Simulation summary

- InAlS3 (R3c): MACE-MPA-0 (machine-learned potential) volume per atom 19.8 Å³ per atom
- Hf1 S1 Se1 (P3m1, No. 156), ordering with P3m1 symmetry, 38% of pairs unlike: MACE-MPA-0+D3(BJ) (machine-learned potential) volume per atom 22.9 Å³ per atom